Simulation summary

Crystal  Case  Method  Remark  0/-2 CTL referenced to the VBM of amorphous GeO2 [eV]  E_c − E(0/-2), amorphous GeO2 [eV]
oxygen vacancy near the GeO2/Ge(001) interface  0.1 Å into the amorphous GeO2 from interface 2, at a site bonded to 2 Ge  DFT-HSE06  one site in one model; one charge is only metastable; this method missed its lab check  4.44  0.74